Q: What does PBEsol give for TiZnY2O6 in R-3, #148?
A: The formation enthalpy is -3.01 eV per atom.

Q: What does HSE06 give for GaAg5Zr in P4/mmm, #123 (on the lattice of ZrPd5Ga)?
A: The near-Fermi-level density of states (DOS, window half-width ≈ 0.2 eV) is 0.702 states/eV per atom.

Task: estimate the r2SCAN+D3(BJ) result for Ti3Sn2S5Se5 in P3m1.
Answer: crystal density 4.665 g cm⁻³, average nearest-neighbor distance 2.535 Å, lattice constant a 3.592 Å, c lattice constant 29.82 Å and average distance from the Ti site to its 6 nearest neighbors 2.511 Å

Q: What does DD-RSH-CAM+SOC give for ScLaRb2S4 in P2/m, #10?
A: The calculated electronic band gap is 3.68 eV.

Q: What does HSE06 give for Cu5Ag in P4/mmm, #123?
A: The incompressibility is 117 GPa.

In experiments on Co (P63/mmc), a = 2.507, c = 4.069 Å (hcp, 298 K) and the density is 8.9 g/cm³ (hexagonal, 298 K).
Task: estimate the PBEsol result for hcp Co in P63/mmc, #194.
Answer: lattice constant a 2.458 Å, c lattice constant 3.966 Å, crystal density 9.435 g cm⁻³, average nearest-neighbor distance 2.438 Å, smallest first-neighbour distance of cobalt 2.438 Å and maximum first-shell Co–neighbour separation r_max 2.458 Å

Q: What does BEEF-vdW give for InB3N3As in P3m1?
A: The calculated electronic band gap is 0.00 eV.

Task: estimate the PET-MAD-S 1.6 (machine-learned potential) result for Ti2MoC2Si in P-6m2.
Answer: softest optical mode frequency at q = 0 (negative if unstable) 79.58 cm⁻¹

Q: What does r2SCAN+D3(BJ) give for ordered LiIn0.5Ga0.5Te2 in I-4, #82?
A: The softest optical mode frequency at q = 0 (negative if unstable) is 46.79 cm⁻¹, the direction-averaged optical dielectric constant is 6.559, the direction-averaged n(0) is 2.561 and the linear birefringence (e-ray index minus o-ray index) is 0.094.

Task: estimate the PET-OMat-S (machine-learned potential) result for Pb2GeSn in R-3m.
Answer: V/N 36.8 A^3/atom

Task: estimate the PBEsol result for ScInRb2S4 in P2/m, #10 (remark: without LO-TO splitting).
Answer: ω_max(Γ) 300 cm⁻¹

Task: estimate the r²SCAN result for Be4AgLiNa2Sb4 in C2/m, #12 (remark: doubtful: this method may have relaxed the cell to another structure than the given one).
Answer: incompressibility 40 GPa

Q: What does HSE06 give for BaMgSi in P4/nmm (remark: doubtful: it includes the strain energy of another functional's geometry)?
A: The formation enthalpy is -0.45 eV per atom.

Q: What does r2SCAN+D3(BJ)-ATM give for K2LiAlH6 in Fm-3m (at 4.5 GPa)?
A: The calculated minimum direct band gap is 4.105 eV.

Task: estimate the AM05 result for TiRh2Al3 in P4/mmm.
Answer: V/N 14.0 A^3/atom

Q: What does HSE06 give for La2AgAuIn2Ga4 in C2?
A: The near-Fermi-level density of states (DOS, window half-width ≈ 0.4 eV) is 0.240 states/eV per atom and the excess enthalpy over a mechanical mixture of Imm2 LaAuInGa2 and Imm2 LaAgInGa2 is 2.243 meV atom⁻¹.